Formula  Space group  Theory  Formation energy E_f at the RPA level [eV per atom]
Al2 Os1 Pt1  P4/mmm, #123  the RPA on formation and cohesion (on PBEsol's orbitals)  -0.80